Simulation summary

## low-density amorphous InGaZnO4 (5.53 g/cm³), O atom (bonded to 2 In and 1 Zn; 3.16 Å from the defect) at an O vacancy holding one H (charge -1; as H on metal; the missing O was bonded to 3 In and 1 Zn; nearest metals Zn at 2.1 Å, In at 2.3 Å, In at 2.5 Å, In at 2.5 Å and In at 2.8 Å)
HSE06 on r²SCAN geometries results
remark: such values missed their lab check; a learned potential made the glass; it may ionize in a larger cell; metals trap two of the electrons, and in HSE06 such forms are almost never as stable as charge +1
NQCC C_Q for ¹⁷O: 5.37 MHz